Simulation summary

When LaPt₂Ag₃ (No. 191) is calculated with GGA-PBEsol, the electron-phonon resistivity at 300 K is 11.1 μΩ·cm.